Calculated properties

1. Hg$_{2}$CdTe$_{2}$Se in Cmc2$_{1}$: HSE06 calculated band gap 0.46 eV
2. Nb3Sn in Pm-3n, on the lattice of Mo3Sn: r2SCAN mean distance to the nearest neighbour 2.622 Å, mean distance from the Nb site to its 14 nearest neighbours 2.959 Å
3. Ga$_{2}$Ir$_{3}$RuCa$_{4}$Si$_{2}$ in Fmm2: r2SCAN+rVV10 density of states within about 0.4 eV of the Fermi level 0.363 states/eV per atom
4. hafnium gallium nitride Hf$_{2}$GaN in R3m, at a pressure of 10 GPa: LDA density of states within about 0.2 eV of the Fermi level 0.342 states/eV per atom, mean Fermi velocity 5.058 10⁵ m/s
5. NiAgCu$_{3}$ intermetallic in Imm2, -3% (001) biaxial strain: HSE06 calculated band gap 0.00 eV
6. MoPd$_{4}$ intermetallic in R$\bar{3}$m, +1.5% (0001) biaxial strain: SevenNet-0 (machine-learned potential) (remark: without LO-TO splitting) top optical phonon 248 cm-1
7. CoCu$_{4}$In intermetallic in F$\bar{4}$3m: RPA@PBEsol (remark: not the ground state; doubtful: it includes the strain energy of another functional's geometry) energy of formation 0.13 eV/atom
8. RbBe4As3 in P4/mmm: PBEsol0 calculated band gap 1.72 eV
9. δ-Al$_{3}$Pd$_{2}$: EAM (force field) (remark: without LO-TO splitting) top optical phonon 292 cm-1
10. TlGaMgSe$_{2}$Te$_{2}$ in C2: HSE06 volume 31.1 Å³/atom
11. Sr4CdPbP2As2 in Pm: optB88-vdW hole mass (harmonic mean over directions) 0.274 m_e
12. Zn$_{2}$Rb$_{2}$OSe$_{2}$ in C2/m, uniaxially strained by +1% along [100]: r2SCAN volume 24.2 Å³/atom
13. Dy$_{2}$CuAu intermetallic in Fm$\bar{3}$m, sheared by +3% between the [110] and [001] axes: WC net moment 2.37 μB/atom
14. η-Ti$_{3}$N$_{2}$, at a pressure of 5 GPa: HSE06 (remark: without LO-TO splitting) top optical phonon 588 cm-1
15. Ga$_{2}$MnS$_{2}$Se$_{2}$ in P1: PBEsol transverse speed of sound in a polycrystal 2.213 km/s, elastic Debye temperature 259.6 K
16. zirconium tantalum carbide Zr$_{3}$TaC in Pm$\bar{3}$m: PBEsol (remark: without LO-TO splitting) top optical phonon 536 cm-1